Calculated properties

noncrystalline SiO<sub>2</sub> surface with 4.1 OH per 100 Å², etch step (*O)Si(OH)3 + H2O(g) → *OH + Si(OH)4(g) (H2O breaking the last Si-O back bond; once the site has reacted with 2 H2O), Si center with Si-O distances of 1.62, 1.63, 1.63 and 1.63 Å before reaction, 1.63 Å bond cleaved, 1.45 nm² simulation cell; transition-state theory on HSE06-D3(BJ)//r2SCAN+rVV10 with a CCSD(T) cluster correction (remark: r2SCAN+rVV10 missed its lab check on barriers; a higher saddle may lie on the way; one patch of a glass that a learned potential made; one site of one small amorphous model; the surface is metastable, as it has a lower form); log10 of the rate of crossing the barrier in s⁻¹ (from the gas at 1 Torr, per free site, 25 °C): -18.1; log10 of the rate of crossing the barrier in s⁻¹ (from the gas at 1 Torr, per free site, 250 °C): -9.7; log10 of the rate of crossing the barrier in s⁻¹ (from the gas at 1 Torr, per free site, 600 °C): -5.2; log10 of the rate constant of crossing the barrier in s⁻¹ (from the adsorbed state, 25 °C): -16.9; log10 of the rate constant of crossing the barrier in s⁻¹ (from the adsorbed state, 250 °C): -4.6; log10 of the rate constant of crossing the barrier in s⁻¹ (from the adsorbed state, 600 °C): 1.9
amorphous InGaZnO<sub>4</sub>, In atom (bonded to 6 O; 2.60 Å from the defect) at an O vacancy holding two H (charge +2; as one H on metal and a hydroxyl; the missing O was bonded to 2 In, 1 Ga and 1 Zn; nearest metals In at 2.0 Å, Zn at 2.1 Å, Ga at 2.3 Å, In at 2.8 Å and Zn at 3.2 Å); HSE06 on r2SCAN geometries (remark: such values missed their lab check, which had only other elements; a learned potential made the glass); quadrupole coupling C_Q of ¹¹⁵In: 196 MHz